Computed values

rev-vdW-DF2 run on (benzene)(1,3-cyclohexadiene)ruthenium adsorbed on bare W(110), coverage 0.88 per nm², intact (remark: the same calculation in r2SCAN+rVV10 missed its lab check; partly dissociated, with a bond stretched by over 18%) finished: adsorption energy (negative if bound) = -5.23 eV